According to HSEsol, LaPdSi (I4_1md, No. 109) has a lowest q = 0 optical phonon frequency ν_opt (minus sign if imaginary) of 73.73 cm^-1.